compound & system & method & remark & log10 of the uptake rate on bare SiGe over that on SiO2 (400 °C) & log10 of the uptake rate on bare SiGe over that on SiO2 (500 °C) \\
\hline
bare Si0.5Ge0.5(100), with buckled dimers (p(2×2)) versus amorphous SiO2 with 4.1 OH per nm² & initial uptake of Si3H8 with no inhibitor, precursor at 10 Pa & transition-state theory on HSE06-D3(BJ)//r²SCAN+rVV10 (no better than guessing on published processes) & r2SCAN+rVV10 missed its lab check on sticking probabilities; first steps on ideal surfaces, not a film's selectivity; one patch of a glass that a learned potential made; the slab has a lower form; this approach missed its lab check on selectivity & 11.2 & 9.7 \\